Compound & Space group & Theory & Remark & Energy relative to the composition-weighted average of Ag$_2$Al$_3$ and Pd$_2$Al$_3$ in their P$\bar{3}$m1 forms [meV/atom] \\
\hline
AgPd$_5$Al$_9$ & No. 146 & HSE03+SOC & doubtful: it includes the strain energy of another functional's geometry & -20.74 \\